At the level of a collision-limit estimate on PBE0-D3(BJ), the gas-phase reaction Ca(C5Me5)2 → Ca(C5Me5) + C5Me5 (remark: not checked against measurements) shows a log10 of an upper bound on the high-pressure rate constant in s⁻¹ (200 °C) of -18.2, a log10 of an upper bound on the high-pressure rate constant in s⁻¹ (300 °C) of -11.7 and a log10 of an upper bound on the high-pressure rate constant in s⁻¹ (400 °C) of -7.1.
At the LDA on r2SCAN+rVV10 geometries level, an MFM capacitor at 0 V (ferroelectric: Pca21 Hf$_{0.5}$Zr$_{0.5}$O$_2$ (111), both electrodes: Pt (111)) (6 cation planes thick, ordered alloy, fcc Pt strained to fit the film, abrupt single-domain model, polarization counted from cubic fluorite, with 1/2 H added for each outermost cation at its top interface, at the bottom electrode) (remark: the same calculation in r2SCAN+rVV10 missed its lab check; an electrode reconstructed; includes any change in the interface's bonding) shows a change in the electron barrier on polarization switching (pointing away from the electrode minus toward it) of 0.06 eV.
At the PBEsol on r2SCAN geometries level, a recoiling Te atom in antimony telluride (tetradymite structure, primary knock-on atom coordinated by 3 Sb, 140-atom simulation cell at 0 K with the r2SCAN+rVV10 lattice, recoil roughly parallel to one bond, toward the neighbour (about 3° off), 3° from the nearest bond direction, 53° from [0001], straight-line path passing 0.2 Å from the Sb atom 3.0 Å ahead, single 35.7 eV recoil event) (remark: not checked against measurements) shows a potential energy over the perfect crystal's (at the trajectory's highest frame) of 18.18 eV.
At the G0W0@ωB97X-D3(BJ)//ωB97X-D3(BJ) level, gaseous TaClBr3 (name: tribromochlorotantalum) (remark: not checked against measurements) shows a binding energy of occupied level 1 (counted from the highest, with levels of like energy grouped) of 7.3 eV, a binding energy of occupied level 2 (counted from the highest, with levels of like energy grouped) of 10.9 eV, a binding energy of occupied level 3 (counted from the highest, with levels of like energy grouped) of 11.2 eV, a binding energy of occupied level 4 (counted from the highest, with levels of like energy grouped) of 11.8 eV, a binding energy of occupied level 5 (counted from the highest, with levels of like energy grouped) of 12.1 eV and a binding energy of occupied level 6 (counted from the highest, with levels of like energy grouped) of 12.5 eV.
According to HSE06 on r2SCAN geometries, an O atom (bonded to 1 Ga and 2 Zn; to 1 Ga and 3 Zn without the defect; 3.63 Å from the defect) at interstitial H (charge -1; as a hydroxyl; nearest metals Zn at 2.5 Å, Ga at 2.5 Å, Zn at 2.5 Å, Ga at 2.6 Å and Ga at 3.0 Å) in amorphous gallium zinc oxide with an atomic Ga:Zn ratio of 1:1 (remark: such values missed their lab check; a learned potential made the glass; metals trap two of the electrons; includes a lasting rearrangement of the glass; the sign means little, as η is near 1) has a quadrupole coupling C_Q of ¹⁷O of 3.31 MHz.
At the r2SCAN+rVV10 level, (Sr, Zr) co-substituted perovskite BaTiO$_3$ (4 Sr on Ba sites and 4 Zr on Ti sites per 8 formula units) (P1, one SQS, σ$_{ij}$ = 0) (remark: not checked against measurements) shows a mean bond length of Zr of 2.081 Å, a shortest bond of Zr of 2.026 Å, an effective coordination number of Zr of 5.9, a largest displacement of Zr from its ideal site of 0.06 Å and a largest displacement of O from its ideal site of 0.42 Å.
According to PBEsol, the band of the symmetric C-H stretch of CH3 bonded to N (2 modes per cell) at the reacting site after the step SiMe3(NMe2) → SiMe3* + NMe2* on pristine Cu(111) (A$_{cell}$ = 0.9 nm²) (remark: the product may have lower forms) has a mean length of the stretching bonds of 1.115 Å.
At the harmonic transition-state theory on rev-vdW-DF2 level, the reaction Rh(EtCp)(cod)* → Rh(cod)* + (EtCp)* on Rh(211) precovered with 7.9 NH per nm² (1.78 nm² cell, cod: 1,5-cyclooctadiene) (remark: this method missed its lab check on clean surfaces' barriers; only an estimate, as no saddle converged; may be too fast, as any rise to the separated fragments isn't counted) shows a log10 of the forward rate constant in s⁻¹ (200 °C) of 1.0, a log10 of the forward rate constant in s⁻¹ (300 °C) of 3.0 and a log10 of the forward rate constant in s⁻¹ (400 °C) of 4.4.
According to r²SCAN, polar orthorhombic (Pca21) HfO2 with Sc on 12.5% of the cation sites and W on 6.25% of the cation sites (stress-free, one quasi-random Hf26Sc4W2O64 cell, uniform polarization reversal with the polar and spacer layers swapping roles) (remark: not checked against measurements; another path to the same state is lower) has a switching barrier of 31.7 meV per formula unit.
According to r2SCAN molecular dynamics, the recoil ejection of Cl from the surface of GaN(0001), with three Cl for every four top Ga atoms (kick along the outward normal to the Cl atom, which has 1 Cl-Ga bond to the surface and is outermost, 1.05 nm² cell at 0 K, one trajectory after a recoil of 4.642 eV) has a greatest force pulling the Cl back of 2.40 eV/Å, a rise of the Cl at the greatest force of 0.59 Å, an angle of its flight from the normal (as the Cl comes clear) of 3 degrees, a kinetic energy of its lateral motion (as the Cl comes clear) of 0.00 eV, a kinetic energy of the slab (as the Cl comes clear) of 0.11 eV and a largest displacement in the slab (as the Cl comes clear) of 0.16 Å.
At the r²SCAN level, a Sb$_{Ga}$ center in gallium phosphide (overall spin moment 0 μB when the defect charge is +2, 1 μB when it is +1) shows a mass-weighted displacement ΔQ between the charge states (+2/+1) of 1.66 amu^½ Å and a largest displacement of an atom between the charge states (+2/+1) of 0.11 Å.
At the PBEsol level, the Σ11 (332)[1-10] symmetric tilt grain boundary in bcc Mo (loading along the GB normal at 0 K, no Poisson relaxation, 38-site bicrystal cell, narrowest dimension 4.5 Å, GB separation 13 Å, cutoff 450 eV, strain from clean bicrystal length L$_0$, σ > 0 in tension) (remark: not fully relaxed) shows a normal stress (at 15.75% strain) of 15.3 GPa, a normal stress (at 16.5% strain) of 18.5 GPa and a normal stress (at 18% strain) of 20.0 GPa.